thermal ALD of RuAl on Al-terminated RuAl(100) from [RuCl2(CO)3]2, then AlH(CH3)2, doses: 10 Pa for 2 s then 100 Pa for 10 s, with 5 s purges by a mean-field microkinetic model on rev-vdW-DF2 (worse than guessing on published processes) (remark: this model missed its lab check; growth from the precursor alone may be false; the model has no sink for the precursor's carbon, so any that stays limits growth; some by-products' volatility is assumed; no growth of RuAl, with solid C favoured; that may be false, as this functional puts deposition too far uphill) => net Al growth per cycle (100 °C) 0.00 atoms/nm², net Ru growth per cycle (100 °C) 0.00 atoms/nm², net Al growth per cycle (200 °C) 0.00 atoms/nm², net Ru growth per cycle (200 °C) 0.00 atoms/nm²
isolated neutral Cl–Ge atom pair, lowest-energy state found, with respect to the isolated atoms by scalar-relativistic r²SCAN (remark: not checked against measurements) => interaction energy (1.8 Å apart) -2.452 eV, interaction energy (2 Å apart) -3.934 eV
alpha-GeTe, germanium-site titanium by r²SCAN+rVV10 => distance from the Ti atom to its nearest neighbour, Te (charge +2) 2.82 Å, displacement of the Ti atom from the lattice site (charge +2) 0.41 Å, distance from the Ti atom to its nearest neighbour, Te (charge +1) 2.87 Å, displacement of the Ti atom from the lattice site (charge +1) 0.31 Å, distance from the Ti atom to its nearest neighbour, Te (charge 0) 2.87 Å, displacement of the Ti atom from the lattice site (charge 0) 0.22 Å
reactant-side complex in the gas-phase protolytic ligand exchange TiI₄ + HN(CH₃)₂ → Ti(N(CH₃)₂)I3 + HI, spin singlet by ωB97M-V//ωB97X-D3(BJ) (remark: not checked against measurements) => enthalpy at 298 K relative to the separated reactants -70.9 kJ/mol
amorphous In-Ga-Zn oxide (In:Ga:Zn = 2:1:3), Ga atom (with a share of the trapped electrons; neighbours O at 1.86, 1.90 and 1.98 Å; nearest metal In at 2.62 Å; 3.84 Å from the defect) at interstitial H (charge -1; as a hydroxyl; nearest metals Zn at 2.4 Å, Zn at 2.5 Å, In at 2.6 Å, In at 2.6 Å and In at 2.7 Å) by HSE06 on r²SCAN geometries (remark: such values missed their lab check; a learned potential made the glass; metals trap two of the electrons, and in HSE06 such forms are almost never as stable as charge +1; includes a lasting rearrangement of the glass) => quadrupole coupling C_Q of ⁷¹Ga 28.0 MHz, field-gradient asymmetry η 0.22
Ga-Zn-O in the amorphous phase (Ga:Zn at. ratio 1:2), O vacancy holding one H (charge 0; as H on metal; the missing O was bonded to 1 Ga and 2 Zn; nearest metals Ga at 1.8 Å, Zn at 1.9 Å, Zn at 2.1 Å, Zn at 3.0 Å and Ga at 3.4 Å) by LAK on r²SCAN geometries (remark: not checked against measurements; a learned potential made the glass; this form is never the stable one in HSE06) => standard deviation of the whole ESR pattern from In, Ga and H hyperfine splittings 1.8 mT, standard deviation of the whole ESR pattern from In, Ga and H hyperfine splittings (without the nucleus that adds most) 1.3 mT, participation ratio of the spin (as a share of a cell of about 160 atoms) 0.043
rutile-type TiO₂–GeO₂ superlattice with (101) interfaces, bilayer period of 2 + 1 cation planes, zero-stress P21/c phase, directions indexed as in ideal rutile by LDA (remark: not checked against measurements) => lattice constant a 4.491 Å, lattice constant b 4.484 Å, lattice constant c 2.922 Å, volume per formula unit 29.42 Å³, largest deviation of a cell angle from 90° 0.2 degrees
saddle point for the gas-phase Ti(CH₃)Cl₃ + SiH₄ → Ti(SiH₃)(CH₃)Cl₂ + HCl silylation reaction, singlet pathway by ωB97X-D3(BJ) => H-Cl distance (forming bond) 1.39 Å, H-Cl Mayer bond order (forming bond) 0.64
wurtzite AlN (space group P63mc), S on N's site, charge +1, no free-carrier scattering, 1e20 defects/cm³ by HSE06 (partly with r²SCAN force constants) + T-matrix and Boltzmann transport (remark: the same calculation in r2SCAN missed its lab check on dopants that give free carriers; the defect's scattering is probably a little low) => lattice thermal conductivity at 300 K (perpendicular to c) 197 W/(m K), lattice thermal conductivity at 300 K (along c) 184 W/(m K)
zinc-blende GaSb (space group F4̄3m), antimony-site fluorine by HSE06 (remark: an unsure finite-size correction; spin-orbit coupling matters here, and is left out) => transition level above valence band (0/-2) 0.45 eV, transition level below conduction band (0/-2) 0.43 eV
reduced-density amorphous InGaZnO₄ (ρ = 5.24 g cm⁻³), O atom (bonded to 2 In and 1 Ga; 3.42 Å from the defect) at an O vacancy holding one H (charge -1; as H on metal; the missing O was bonded to 1 In and 2 Zn; nearest metals In at 1.7 Å, Zn at 1.8 Å, Zn at 1.9 Å, Zn at 2.5 Å and Zn at 3.2 Å) by r2SCAN (remark: such values missed their lab check; a learned potential made the glass; metals trap two of the electrons, and in HSE06 such forms are almost never as stable as charge +1) => quadrupole coupling C_Q of ¹⁷O 5.54 MHz, field-gradient asymmetry η 0.60
Hf₀.₅Zr₀.₅O₂:(La,Ta) in the polar Pca2₁ phase, on 3.12% and 3.12% of cation sites respectively, zero pressure, single Hf₁₅Zr₁₅LaTaO₆₄ SQS realization, uniform (no nucleation or domain walls) switching through the tetragonal phase by r2SCAN (remark: not checked against measurements) => switching barrier 66.9 meV per formula unit, energy of the reversed state relative to the start, with the dopants left in place -3.0 meV per formula unit, spontaneous polarization (half the charge switched along c) 50.7 μC/cm²
biaxially strained (+1.5%) clean Si(001)-(2×1), reaction In (second layer) + Si (top layer) → In (top layer) + Si (second layer) (direct exchange between the top two layers; the two bonded atoms swap places directly, with no adatom or vacancy to help), 2.44 nm² surface cell by transition-state theory on rev-vdW-DF2//r²SCAN+rVV10 (remark: not checked against measurements) => log10 of the rate constant of crossing the barrier in s⁻¹ (400 °C) 6.3, log10 of the rate constant of crossing the barrier in s⁻¹ (600 °C) 7.9, log10 of the rate constant of crossing the barrier in s⁻¹ (800 °C) 8.9, log10 of the rate constant of crossing the barrier in s⁻¹ (1000 °C) 9.6
amorphous Si₃N₄ film surface with NH₂ and NH site densities of 4.3 and 4.3 nm⁻², respectively, reaction [C4H7O2]* + Mo(CO)6 → [C4H7O2]Mo(CO)5* + CO at a full inhibitor layer of butanoic acid (bound by nPrCOOH + NH2* → C4H7O2* + NH3; 4.3 per nm²), less one molecule per cell,, 1.16 nm² supercell by r²SCAN+rVV10 (remark: one patch of a glass that a learned potential made; the slab has a lower form) => reacting Mo-O distance at the transition state 2.79 Å, reacting Mo-C distance at the transition state 2.98 Å
1T-HfS2 (space group P-3m1), Sn on Hf's site by DD-RSH-CAM (remark: a charge may not be stable) => transition level above valence band (-1/-2) 1.97 eV, transition level below conduction band (-1/-2) 0.07 eV
In-Zn-O in the amorphous phase (In:Zn at. ratio 1:2), Zn atom (bonded to 4 O at 1.88 to 2.05 Å), melt-quench model no. 2, without defects by r²SCAN with semicore states (remark: such values missed their lab check; a learned potential made the glass) => quadrupole coupling C_Q of ⁶⁷Zn -26.7 MHz
H-terminated Si(100)-(2×1) with one H per dimer atom, reaction Si-H* + MoCl5 → Si-MoCl4* + HCl (ligand exchange on a hydrogen-ended surface), 1.18 nm² surface cell by HSE06-D3(BJ)//r²SCAN+rVV10 with a CCSD(T) cluster correction (remark: not checked against measurements) => adsorption energy before reaction (negative if bound) -0.89 eV, reaction energy (from the separated reactants to the adsorbed products, before desorption) -0.97 eV
alpha-quartz SiO₂ (space group P3₂21), silicon-site tin, M_tot = 0 μ_B at q = 0, M_tot = 1 μ_B at q = -1 by HSE06 (remark: the same atoms are lower as another defect; such values missed their lab check) => relaxation energy (charge 0, from the geometry of charge -1) 2.07 eV, relaxation energy (charge -1, from the geometry of charge 0) 1.52 eV
the gas-phase dissociative ionization e⁻ + IrI(CO)3 → IrI(CO)2⁺ + CO + 2 e⁻ by B2GP-PLYP-D3(BJ)//ωB97X-D3(BJ) (remark: not checked against measurements) => thermochemical threshold energy at 0 K 10.74 eV
w-Zn₀.₆₇Mg₀.₃₃O with 8.33% Al and 4.17% compensating vacancies on the cation sublattice, fully relaxed Zn₂₆Mg₁₆Al₄O₄₈ supercell, one special quasi-random structure by PBEsol (remark: not checked against measurements) => longitudinal sound speed along c at open circuit 6.38 km/s
gas-phase dissociative electron attachment e⁻ + HfCp2(NH2) → HfCp2⁻ + NH2 by r²SCAN-D4//ωB97X-D3(BJ) (remark: not checked against measurements) => thermochemical threshold energy at 0 K 4.05 eV
W(110) (clean surface), tricarbonyl(cycloheptatriene)molybdenum adsorbed on a full inhibitor layer of aniline (bound by aniline → C6H6N* + ½ H2; 2.0 per nm²), less one molecule per cell,, 1.48 nm² supercell by rev-vdW-DF2//r²SCAN+rVV10 (remark: not checked against measurements; the adsorbed molecule has taken so much charge that it has all but reacted) => molecular adsorption energy (negative if bound) -5.19 eV
amorphous Ga-Zn oxide (Ga:Zn = 1:5), Zn atom (with a share of the trapped electrons; neighbours O at 1.99, 1.99 and 2.04 Å; nearest metal Ga at 2.41 Å; 4.89 Å from the defect) at an O vacancy holding one H (charge -1; as H on metal; the missing O was bonded to 1 Ga and 2 Zn; nearest metals Zn at 1.8 Å, Zn at 2.1 Å, Zn at 2.7 Å, Zn at 2.7 Å and Ga at 2.9 Å) by r²SCAN ΔSCF (remark: not checked against measurements; a learned potential made the glass; metals trap two of the electrons, and in HSE06 such forms are almost never as stable as charge +1; without the cell's charged background, about 0.2 eV higher per unit of positive charge) => core-level Zn 2p binding-energy shift (relative to its element's mean in the defect-free film) 0.04 eV
oxygen vacancy in a TiN(001)/m-HfO₂(010)/TiN(001) electrode stack, in the m-HfO₂ dielectric, 4.4 Å from the terminating plane of the electrode at interface 2, first shell of 4 Hf, density per area 9.4×10¹³ cm⁻² by HSE06 (remark: one site in one model; only its sign was checked against measurements) => shift of the electron barrier (positive if the effective work function rises) 0.00 eV